HSE06 hybrid DFT gives BeCdZnTe$_{2}$Se (C2) a calculated smallest direct gap of 2.135 eV.

TPSSh gives Ag2NaInI4 (P2/m) (on the lattice of K2NaInI4) a calculated smallest direct gap of 3.023 eV.

HSE06 hybrid DFT predicts that Cd$_{2}$Zn$_{2}$SeTe$_{3}$ (P$\bar{4}$m2) has a calculated smallest direct gap of 1.607 eV.

HSE06 hybrid DFT predicts that MgZnPbSnS$_{4}$ (P2/m) (-1.2% uniaxial deformation along [010]) has a calculated smallest direct gap of 0.847 eV.

HSE06 hybrid DFT predicts that indium orthotantalate (InTaO$_{4}$) (Cmmm) has a calculated smallest direct gap of 4.087 eV.

HSE06 hybrid DFT gives Mg$_{5}$CdO$_{6}$ (Amm2) a calculated smallest direct gap of 3.965 eV.

MN15-L predicts that ordered SrSe$_{0.5}$Te$_{0.5}$ (R3m) has a calculated smallest direct gap of 2.334 eV.

DD-r²SCANH predicts that lutetium oxide iodide (LuOI) (P4/nmm) has a calculated smallest direct gap of 5.305 eV.